Computed values

According to r2SCAN+rVV10, a film of fcc Al(111) on trigonal BaMg₂Bi₂(0001) (remark: this method failed a lab check: work of separation) has a work of interfacial separation of 0.851 J/m2.
At the r2SCAN+rVV10 level, a film of fcc Al(111) on β-Ta₂N(112̄1̄) shows a work of interfacial separation of 3.12 J/m2, a shortest distance across the interface of 2.66 Å and a work function difference (Al minus Ta₂N) of -0.209 eV.
According to r2SCAN+rVV10, Cmcm CaAg(010) on 6H SiC(10-10) (remark: this method failed a lab check: work of separation) has a work of interfacial separation of 2.62 J/m2.
At the r2SCAN+rVV10 level, Imma MgB7(010) on Pnma LaLuO3(001) shows a work of interfacial separation of 2.21 J/m2, a shortest distance across the interface of 1.44 Å and an interface dipole potential step ΔV of 0.107 eV.
According to r2SCAN+rVV10, a film of cubic GaSb(110) on monoclinic SrBi₂O₄(100) has a work of interfacial separation of 0.368 J/m2, a shortest distance across the interface of 1.97 Å and an interface dipole potential step ΔV of 2.04 eV.
According to r2SCAN+rVV10, I4/mmm TiAl3(112) on P6/mmm YGa2(10-11) has a work of interfacial separation of 2.23 J/m2, a shortest distance across the interface of 2.44 Å and a work function difference (TiAl₃ minus YGa₂) of -0.00730 eV.
According to r2SCAN+rVV10, a film of cubic ScN(100) on cubic La₂O₃(110) has a work of interfacial separation of 0.922 J/m2, a shortest distance across the interface of 2.17 Å and an interface dipole potential step ΔV of 1.44 eV.
At the r2SCAN+rVV10 level, Au(001) on TaC(110) (rock salt structure) shows a work of separation (WoS) of 2.93 J/m2, a work of adhesion (capped at twice the metal surface energy) of 2.79 J/m2, a Young–Dupré contact angle of 0 ° and an interface distance d_int of 2.13 Å.
At the r2SCAN+rVV10 level, a film of rhombohedral Y₂C(0001) on rhombohedral InSe(0001) (remark: this method failed a lab check: work of separation) shows a work of interfacial separation of 1.79 J/m2.
According to r2SCAN+rVV10, Pnma Ca2GeO4(100) on Fm-3m Rb2SnCl6(110) has a work of interfacial separation of 0.525 J/m2, a shortest distance across the interface of 2.90 Å and an interface dipole potential step ΔV of -1.25 eV.
At the r2SCAN+rVV10 level, a film of body-centered tetragonal In(101) on hexagonal AlB₂(101̄1), coincidence cell 4 shows a work of interfacial separation of 1.13 J/m2, a shortest distance across the interface of 2.47 Å and a work function difference (In minus AlB₂) of -0.550 eV.
At the r2SCAN+rVV10 level, a film of antiperovskite Sr₃BiN(110) on cubic KCl(110), coincidence cell 2 shows a work of interfacial separation of 0.522 J/m2, a shortest distance across the interface of 2.90 Å and an interface dipole potential step ΔV of 0.399 eV.
According to r2SCAN+rVV10, a film of bcc Nb(110) on L-Mg₂NF(001), coincidence cell 4 (remark: this method failed a lab check: work of separation) has a work of interfacial separation of 1.37 J/m2.
At the r2SCAN+rVV10 level, Fd-3m Gd2Sn2O7(110) on Fm-3m CaF2(110) shows a work of interfacial separation of 1.13 J/m2, a shortest distance across the interface of 2.18 Å and an interface dipole potential step ΔV of 0.684 eV.
At the r2SCAN+rVV10 level, a film of monoclinic Ta₂Se₃(101̄) on rhombohedral NaTlO₂(101̄4) (remark: this method failed a lab check: work of separation) shows a work of interfacial separation of 0.978 J/m2.
At the r2SCAN+rVV10 level, a film of rock-salt TbAs(100) on mullite-type Bi₂Al₄O₉(100) (remark: this method failed a lab check: work of separation) shows a work of interfacial separation of 0.208 J/m2.
At the r2SCAN+rVV10 level, a film of cubic AlP(111)A on tetragonal TeO₂(110) shows a work of interfacial separation of 1.57 J/m2, a shortest distance across the interface of 1.71 Å and an interface dipole potential step ΔV of -0.0241 eV.
According to r2SCAN+rVV10, Fm-3m Rb2TeCl6(110) on R-3m CdCN2(01-12) has a work of interfacial separation of 0.282 J/m2, a shortest distance across the interface of 2.72 Å and an interface dipole potential step ΔV of -0.261 eV.
According to r2SCAN+rVV10, P3121 GaPO4(10-12) on I4/mmm Ca4Sb2O(001) has a work of interfacial separation of 1.50 J/m2, a shortest distance across the interface of 2.09 Å and an interface dipole potential step ΔV of 1.81 eV.
At the r2SCAN+rVV10 level, a film of monoclinic Ni₃Sn₄(001) on hexagonal WC(101̄0) shows a work of interfacial separation of 2.99 J/m2, a shortest distance across the interface of 2.04 Å and a work function difference (Ni₃Sn₄ minus WC) of -1.04 eV.
At the r2SCAN+rVV10 level, the Nb₂O₅(111) (B-type pentoxide structure)–Bi(0001) interface (remark: this method failed a lab check: a work of adhesion's change between two substrates) shows a work of separation (WoS) of 0.320 J/m2 and a work of adhesion (capped at twice the metal surface energy) of 0.320 J/m2.
According to r2SCAN+rVV10, a film of monoclinic YNbO₄(221̄) on enargite-type Cu₃PSe₄(010) has a work of interfacial separation of 0.638 J/m2, a shortest distance across the interface of 2.02 Å and an interface dipole potential step ΔV of -0.235 eV.
At the r2SCAN+rVV10 level, a film of orthorhombic Sb₂S₃(100) on tetragonal BaO₂(001) shows a work of interfacial separation of 0.321 J/m2, a shortest distance across the interface of 2.83 Å and an interface dipole potential step ΔV of 0.452 eV.
At the r2SCAN+rVV10 level, the Ta₂O₅(100) (B-type pentoxide structure)–Ni(001) interface (remark: this method failed a lab check: a work of adhesion's change between two substrates) shows a work of separation (WoS) of 1.43 J/m2, a work of adhesion (capped at twice the metal surface energy) of 1.43 J/m2 and a Young–Dupré contact angle of 121 °.
At the r2SCAN+rVV10 level, P-3m1 La2O2S(0001) on Pm-3m BaSnO3(100) shows a work of interfacial separation of 1.41 J/m2, a shortest distance across the interface of 2.02 Å and an interface dipole potential step ΔV of -0.246 eV.
According to r2SCAN+rVV10, a film of α-Pt₂Si(101) on fcc Au(111), coincidence cell 3 has a work of interfacial separation of 2.23 J/m2, a shortest distance across the interface of 2.64 Å and a work function difference (Pt₂Si minus Au) of -0.349 eV.
At the r2SCAN+rVV10 level, a film of anti-ThCr2Si2-type Gd₂BiO₂(001) on Chevrel-phase Mo₃Te₄(112̄0) shows a work of interfacial separation of 2.03 J/m2, a shortest distance across the interface of 3.06 Å and a work function difference (Gd₂BiO₂ minus Mo₃Te₄) of -1.25 eV.
According to r2SCAN+rVV10, Cmcm ZrSi(010) on Pmmn Ag3Sn(001) has a work of interfacial separation of 1.71 J/m2, a shortest distance across the interface of 2.37 Å and a work function difference (ZrSi minus Ag₃Sn) of 0.178 eV.
At the r2SCAN+rVV10 level, Immm Nb3B4(001) on Ccce AuSn4(010) shows a work of interfacial separation of 2.76 J/m2, a shortest distance across the interface of 2.73 Å and a work function difference (Nb₃B₄ minus AuSn₄) of -0.426 eV.
At the r2SCAN+rVV10 level, a film of tetragonal SnO(001) on orthorhombic BaTiO₃(010) shows a work of interfacial separation of 0.371 J/m2, a shortest distance across the interface of 3.25 Å and an interface dipole potential step ΔV of 0.239 eV.
At the r2SCAN+rVV10 level, a film of cubic CaS(100) on TiSi2-type RuAl₂(001) shows a work of interfacial separation of 0.846 J/m2, a shortest distance across the interface of 2.58 Å and an interface dipole potential step ΔV of -1.82 eV.
According to r2SCAN+rVV10, a film of TiSi₂(010) [Cmcm] on rhombohedral CdCN₂(011̄2) (remark: this method failed a lab check: work of separation) has a work of interfacial separation of 1.53 J/m2.